First-principles data

crystal, space group, case, theory, remark, result
clean GaN(101̄0) surface, -, "etch step CCl4(g) → CCl3 (on 2 Ga) + Cl (on 1 Ga), where the CCl3 is held only through its Cl, with no bond from its C to the surface (CCl4 breaking its C-Cl bond), 0.99 nm² cell", r2SCAN+rVV10, -, zero-point correction to the adsorption energy before reaction 0.02 eV
GaAlSb2, P-4m2, "interstitial Mg, an ordered alloy, in the growth that favours it most, with chemical potentials relative to the elements of -0.54 eV for Mg", r2SCAN+rVV10 with HSE06 band edges, a lower state may be missing; not checked against measurements, formation energy with Fermi level at valence band top (charge +2) 0.46 eV; formation energy with Fermi level at valence band top (charge +1) 1.30 eV
glassy Ta₃N₅, -, "reaction Ta-N + H2 → Ta-H + H-N of one molecule with one Ta-N bond, lowest found in a search over such bonds", r2SCAN on r2SCAN+rVV10 geometries, the same calculation in r2SCAN+rVV10 missed its lab check on reaction energies; a learned potential made the glass; the search is unsure in glasses with a metal; the attacked bond doesn't fully break, "reaction energy (from the free gas and the empty glass, negative if favourable) -0.23 eV"
"β-Si₃N₄(0001) (NH₂: 6.0 nm⁻², NH: 6.0 nm⁻²)", -, "band of the scissor of NH2 bonded to Hf (mixed with the scissor of NH2 bonded to Hf and Si; 2 modes per cell) at the reacting site after the step N-H* + N-Hf(NH2)3* → (N)2Hf(NH2)2* + NH3 (earlier: HfCl4 binds at N-H and loses Cl as HCl, then NH3 replaces the grafted group's Cl with NH2, releasing HCl (three times)), 1.5 nm² cell", GGA-PBEsol, such values missed their lab check in r2SCAN+rVV10; the product may have lower forms, harmonic wavenumber (intensity-weighted mean) 1467 cm-1
zinc-blende GaP, F-43m, "Te on P's site next to a vacancy of P, charge +1, spin 1/2, about C1 symmetry, nucleus: P with 4 Ga at 2.35 to 2.43 Å, 5.78 Å from the atom with the most spin", DD-PBE0 on HSE06 geometries, this charge is never the stable one, net spin on the atom (in its Voronoi cell) 0.027 electrons
(111) surface of TiN with a full oxygen overlayer where the next nitrogen layer would lie and hydrogen on every third oxygen atom, -, "surface O atom (bonded to 3 Ti, and to Ti of the adsorbate; level with the adsorbate-free surface's top heavy atom; one of 3 alike) beside the adsorbed product of the step O-H* + TiCl4 → O-TiCl3* + HCl, coverage 1.08 per nm²", r2SCAN on r2SCAN+rVV10 geometries, an idealized termination; the product may have lower forms, "Bader charge of O (ground state) -1.28 e; Bader charge of O (with the core hole, counting its charge) -0.84 e"
homogeneous gas reaction in which Sn(CH₃)₄ and SiH₂Cl₂ swap ligands to yield Sn(CH₃)₃Cl and SiH₂ClCH₃, -, -, ωB97X-D3(BJ), -, "activation entropy at 298 K and 1 bar (from separated reactants, singlet path) -183.8 J/(mol K); zero-point contribution to the activation enthalpy (from separated reactants, singlet path) 9.5 kJ/mol"
the aqueous cleavage of the Ge-O bond of Ge(OH)3-OGe(OH)3 (a cluster model of GeO2) by acid hydrolysis with H3O⁺, -, "no further explicit waters, etchant at 1 mol/L, associative path", LC-ωPBE-D3(BJ)/SMD//B3LYP-D4, this method missed its lab check; the change with temperature is unreliable; with so few waters the barrier may be far off, "log10 of the Eyring rate per bond in s⁻¹ (80 °C, 1 mol/L of etchant) 3.2; log10 of the Eyring rate per bond in s⁻¹ (160 °C, 1 mol/L of etchant) 5.0"
wurtzite AlN, P63mc, "Co on Al's site, charge 0, spin 2, about Cs symmetry, nucleus: Co with 4 N at 1.93 to 1.96 Å, part of the defect and with the most spin", DD-PBE0 on HSE06 geometries, "transition-metal guests' couplings missed their lab check; the orbital term is left out, and may be large", isotropic ⁵⁹Co hyperfine coupling a -129 MHz; axial ⁵⁹Co hyperfine coupling b (A∥ = a + 2b) 44.1 MHz
diamond (C), -, "Re_C, charge +1, 2 unpaired electrons, no free-carrier scattering, 1e20 defects/cm³", PBEsol (partly with r2SCAN force constants) + T-matrix and Boltzmann transport, "the same calculation in r2SCAN missed its lab check on dopants that give free carriers; leaves out scattering by the defect's spin or reorientation; from a small supercell, whose images affect the defect strongly", lattice thermal conductivity at 300 K (free paths limited by boundaries to 20 nm) 62.1 W/(m K); lattice thermal conductivity at 300 K (free paths limited by boundaries to 100 nm) 160 W/(m K); lattice thermal conductivity at 300 K (free paths limited by boundaries to 1000 nm) 285 W/(m K)
"AlN (wurtzite), B content 4.17% and Gd content 4.17% of cation sites", -, "stress-free, one quasi-random Al44B2Gd2N48 cell, uniform polarization reversal through the layered hexagonal structure", GGA-PBEsol, not checked against measurements, "switching barrier 236.4 meV per formula unit; energy of the reversed state relative to the start, with the dopants left in place -4.5 meV per formula unit"
"bare, unpassivated (001) surface of the monoclinic polymorph of HfO₂", -, "O atom (bonded to O and 2 Hf of the surface) of adsorbed atomic O, coverage 0.95 per nm²", r2SCAN+rVV10, "the surface is metastable, as it has a lower form", bond length O-O (to the surface) 1.49 Å; shortest bond length O-Hf (to the surface) 2.09 Å; longest bond length O-Hf (to the surface) 2.31 Å; height above the adsorbate-free surface's top heavy atom 0.1 Å
interstitial C near the interface of Al2O3 on 4H-SiC(0001), -, "4.0 Å into the amorphous Al2O3 from interface 2, the C face, (000-1), of 4H-SiC against Al2O3, bonded to 1 Al + 2 O at charge +2, bonded to 5 Al at charge -4", HSE, one site in one model; a metastable level; includes a wider rearrangement of the stack; not converged with the cell's size; its depth differs with its charge; this method missed its lab check; includes rebonding, vertical level above valence band of 4H-SiC (charge -1 to -2) 3.95 eV; relaxation energy after the vertical transition (charge -1 to -2) 2.01 eV; mass-weighted displacement ΔQ between the charge states (-1/-2) 15.9 amu^½ Å
pristine Au(111), -, "ordered monolayer of the phosphonic acid C11H23O3P (R-PO(OH)2 → RPO3H* + ½ H2, R = undec-10-enyl), 3.43 molecules per nm², 1 per cell", rev-vdW-DF2, without the herringbone reconstruction, number of gauche bonds in the tails 0 per cell; mean number of bonds to the surface 2 per molecule; mean bond length from the molecule's O to the surface's Au 2.29 Å
atomic F adlayer on the Si-terminated NiSi₂(111) surface, -, 9.8 F atoms/nm², r2SCAN+rVV10 on rescaled rev-vdW-DF2 geometries, "the same calculation in rev-vdW-DF2 missed its lab check on pure metals; metastable, as a structure with another adatom moved lies lower", "mean adsorption energy per F atom (F taken from gaseous HF minus ½ H2, negative if exothermic) -1.34 eV"
low-cristobalite SiO₂ (101) facet terminated by single silanols at 4.9/nm², -, "C atom (in C5H12CuNO; bonded to 3 H and N; 2.8 Å above the adsorbate-free surface's top heavy atom) of the adsorbed product of the step O-H* + Cu(dmap)2 → O-Cu(dmap)* + Hdmap (dmap = 1-dimethylamino-2-propoxo), coverage 0.61 per nm²", PBEsol ΔSCF on r2SCAN+rVV10 geometries, "its lab check passed, but had no case like this; the product may have lower forms", "core-level C 1s binding energy (from the vacuum level of the adsorbate-free surface, calibrated to one measured line) 292.25 eV"
HfZrO₄, Pc, "Si_Hf-Sr_Hf, polar orthorhombic phase, Hf and Zr in alternate (001) planes, charge -1, spin 1/2, about C1 symmetry, nucleus: O with 2 Hf at 2.07 to 2.12 Å and 1 Zr at 2.15 Å, 2.56 Å from the atom with the most spin", HSE, this charge is never the stable one, principal ¹⁷O hyperfine value (smallest in size) -1.02 MHz; principal ¹⁷O hyperfine value (middle in size) -1.23 MHz; principal ¹⁷O hyperfine value (largest in size) -23.3 MHz; core-polarization part of the isotropic ¹⁷O hyperfine coupling 6.11 MHz
hexagonal Ti₂AlC, P6₃/mmc, Ge_C, r²SCAN, -, Bader charge of Ge -1.46 e; magnetic moment of Ge 0 μB; relaxation volume 17.1 Å³; shortest Ge-Ti distance 2.34 Å
hexagonal WC, P6̄m2, diffusion of interstitial Sn, r²SCAN, -, Bader charge of Sn (in the lowest state) -0.02 e; magnetic moment of Sn (in the lowest state) 0 μB; relaxation volume (in the lowest state) 26.6 Å³; shortest Sn-W distance (in the lowest state) 2.44 Å; shortest Sn-C distance (in the lowest state) 2.81 Å
HfO₂/SiO₂/(110) Si heterostructure, -, O atom (bonded to 3 Hf at 2.01 to 2.15 Å; 1.7 Å from the defect's centre; 0.8 Å into the amorphous HfO2 from the SiO2/HfO2 interface nearest the channel's upper face) at an O vacancy (charge +2; 0.6 Å into the amorphous SiO2 from the SiO2/HfO2 interface nearest the channel's upper face) in a stack, PBEsol ΔSCF on HSE06 geometries, atoms' shifts narrowly missed their lab check; one small model of the interface; includes a wider rearrangement of the stack; a final state kept from drawing electrons into an empty level, core-level O 1s binding-energy shift (relative to the same atom without the defect) 0.90 eV; initial-state part of the O 1s shift (relative to the same atom without the defect) 0.92 eV; final-state (screening) part of the O 1s shift (relative to the same atom without the defect) -0.02 eV
cubic BN, F4̄3m, "Tiᵢ, neutral", GGA-PBEsol, "from a small supercell, whose images affect the defect strongly", distance from Ti to B (the 3 nearest B) 1.89 Å; stretching force constant between Ti and B (the 3 nearest B) 19.9 eV/Å²; distance from Ti to B (the 4th nearest B) 1.89 Å; stretching force constant between Ti and B (the 4th nearest B) 26.4 eV/Å²; distance from Ti to N (the 3 nearest N) 1.91 Å; stretching force constant between Ti and N (the 3 nearest N) 17.0 eV/Å²
excess La atom in non-crystalline Al₃O₃N, -, "charge +3, mean over cells' lowest sites", r²SCAN, this method missed its lab check; a learned potential made the glass, distance from La to its nearest atom 2.29 Å
alpha-Al2O3, R-3c, "Ga on Al's site next to N on O's site, charge +2, spin 1/2, about C1 symmetry, nucleus: Al with 5 O at 1.84 to 1.96 Å and 1 N at 2.10 Å, 2.1 Å from the atom with the most spin", HSE, the isotropic part lacks core polarization, principal ²⁷Al hyperfine value (smallest in size) -10.6 MHz; principal ²⁷Al hyperfine value (middle in size) -17.5 MHz; principal ²⁷Al hyperfine value (largest in size) -17.8 MHz
amorphous Ga-Zn oxide (Ga:Zn = 1:2), -, "O atom (of a hydroxyl; neighbours Ga at 1.88 Å (which has 4 O), Zn at 1.98 Å (4 O); H at 1.037 Å; 1.04 Å from the defect) at interstitial H (charge +1; as a hydroxyl; nearest metals Ga at 2.3 Å, Zn at 2.4 Å, Ga at 2.4 Å, Ga at 2.6 Å and Zn at 2.7 Å)", LAK on r2SCAN geometries, such values missed their lab check; a learned potential made the glass, quadrupole coupling C_Q of ¹⁷O 5.17 MHz; field-gradient asymmetry η 0.17